First-principles data

Task: estimate the r2SCAN result for a normal Si-Si bond close to the Si(001)/SiO₂ interface in model 3 (1.6 Å into the Si from interface 1, total charge 0, reaction: Si-Si + NH3 → Si-NH2 + H-Si) (remark: one path at one site in one model; not checked against measurements).
Answer: EIS relative to neutral site + NH₃(g) -0.05 eV and final-state energy, EFS, with the bare neutral site and NH₃ in the gas phase as the energy zero 1.03 eV